Calculated properties

formula & system & method & remark & (2-/0) charge transition level below the CBM [eV] \\
\hline
interstitial O in amorphous InGaZnO4 & at a site where it rests at charge 0 as a peroxide ion, with O bonded to Ga at 2.00 Å, Zn at 2.28 Å, and O bonded to Ga at 1.93 Å, Zn at 2.14 Å, In at 2.43 Å & DFT (r2SCAN) & a learned potential made the glass; not checked against measurements, and a related check on crystals missed; the RPA puts such levels lower in energy; one site in one model; includes a lasting rearrangement of the glass & 0.74 \\